DFT results

gas-phase dissociation ZnEt2(AsH3) → ZnEt(AsH3) + C2H5 | r2SCAN-D4//ωB97X-D3(BJ) (remark: not checked against measurements) | bond dissociation energy at 0 K: 2.56 eV
the gas-phase dissociation TaFCl3 → TaCl3 + F | r2SCAN-D4//ωB97X-D3(BJ) (remark: not checked against measurements; a ground state's spin is unsure) | bond dissociation energy at 0 K: 5.96 eV
unimolecular gas-phase decomposition of Au(OH) to Au + OH | r2SCAN-D4//ωB97X-D3(BJ) (remark: not checked against measurements) | bond dissociation energy at 0 K: 2.49 eV
H atom loss from gaseous GeH3Br to form GeH2Br | r2SCAN-D4//ωB97X-D3(BJ) (remark: not checked against measurements) | bond dissociation energy at 0 K: 3.35 eV
gas-phase dissociation nOctSH → CH3CH2CH2CH2CH2CH2CH2CH2 + SH, parent molecule: 1-octanethiol | PBE0-D3(BJ)//ωB97X-D3(BJ) (remark: not checked against measurements) | bond dissociation energy at 0 K: 3.10 eV
the gas-phase dissociation RuH4 → RuH3 + H | CCSD(T)//ωB97X-D3(BJ) (remark: not checked against measurements) | bond dissociation energy at 0 K: 2.99 eV
gas-phase dissociation B(allyl)Me2 → BMe2 + allyl | CCSD(T)//ωB97X-D3(BJ) (remark: not checked against measurements) | bond dissociation energy at 0 K: 3.76 eV
gas-phase dissociation ZnEt(OSiH3) → ZnEt + SiH3O | B2GP-PLYP-D3(BJ)//ωB97X-D3(BJ) (remark: not checked against measurements) | bond dissociation energy at 0 K: 4.69 eV